{"formula": "MoSi2", "sg": "I4/mmm", "case": "cleavage through a sheet of Ru on Mo sites in the (001) plane, C11b structure, 2.44 Ru per nm² or 1 per 4 primitive cells of the plane, neutral cell, cut between atomic planes 1.33 Å apart, with Si outermost on both sides", "xc": "r2SCAN", "tensile stress across the cleavage plane when rigidly opened by 0.25 Å [GPa]": 27.1, "tensile stress across the cleavage plane when rigidly opened by 0.45 Å [GPa]": 34.1, "tensile stress across the cleavage plane when rigidly opened by 0.56 Å [GPa]": 34.8, "tensile stress across the cleavage plane when rigidly opened by 0.65 Å [GPa]": 34.4, "tensile stress across the cleavage plane when rigidly opened by 0.9 Å [GPa]": 30.1, "tensile stress across the cleavage plane when rigidly opened by 1.4 Å [GPa]": 16.2}